Simulation summary

Task: estimate the HSE06 result for Sc2MoO6 (I-42m).
Answer: theoretical Eg (direct) 4.910 eV, Hill-averaged shear modulus GH 59.79 GPa, Young's modulus (Voigt–Reuss–Hill average) 159.2 GPa, second-order elastic constant C11 201.4 GPa, second-order elastic constant C12 149.7 GPa and second-order elastic constant C13 112.7 GPa

Task: estimate the r2SCAN result for VNi3Se4 (Ima2) (remark: doubtful).
Answer: theoretical band gap 0.00 eV

Task: estimate the r²SCAN+rVV10 result for AlBNSb (P3m1).
Answer: DOS within ~0.4 eV of EF 0.148 states/eV per atom

Task: estimate the r2SCAN result for YAlO3 (Pnma) (+0.5% biaxial strain in the (001) plane).
Answer: theoretical Eg (direct) 6.299 eV